When GdPd<sub>2</sub>GaSi<sub>2</sub> (Cmmm, orthorhombic) is calculated with DFT-r2SCAN, the net magnetic moment μ is 1.18 μ_B/atom.

When Pd<sub>6</sub>MnNiS<sub>8</sub> (P2/m, monoclinic) is calculated with BEEF-vdW, the net magnetic moment μ is 0.23 μ_B/atom.

When a (010) film of TiTaO4 (about 11 Å thick (on the ordered crystal's own axes), with S for the outermost O) is calculated with DFT-HSE06, the net magnetic moment μ is 0.17 μ_B/atom.

When the (100) surface of La<sub>2</sub>FeAlO<sub>6</sub> (I4/m, tetragonal) (8.1 Å film) is calculated with WC (remark: not the ground state), the net magnetic moment μ is 0.50 μ_B/atom.

We ran DFT-PBEsol on the (100) surface of Co<sub>5</sub>Ag<sub>3</sub> (Imm2, orthorhombic) (5.3 Å film) and found that its net magnetic moment μ is 1.11 μ_B/atom.

When Ti<sub>4</sub>Mn<sub>3</sub>Pd (P4/mmm, tetragonal) is calculated with DFT-r2SCAN, the net magnetic moment μ is 0.11 μ_B/atom.

When the (001) surface of MnSi<sub>2</sub> (manganese disilicide) (I4/mmm, tetragonal) (3.7 Å film) is calculated with DFT-PBEsol, the net magnetic moment μ is 0.98 μ_B/atom.

When SrFeRuO<sub>6</sub> (P312, trigonal) is calculated with DFT-r2SCAN, the net magnetic moment μ is 0.67 μ_B/atom.

When FeCo2Ni4 (Cm) is calculated with LDA (VWN), the net magnetic moment μ is 1.17 μ_B/atom.

We ran DFT-PBEsol on a (010) surface slab of Ir<sub>2</sub>MnTe<sub>6</sub> (about 8 Å thick (on the ordered crystal's own axes), with Ru for the outermost Ir) and found that its net magnetic moment μ is 0.26 μ_B/atom.

When a (010) film of FeCoSi (about 7 Å thick) is calculated with BEEF-vdW, the net magnetic moment μ is 1.04 μ_B/atom.

When GdNiGa (P-62m) is calculated with DFT-PBEsol, the net magnetic moment μ is 2.37 μ_B/atom.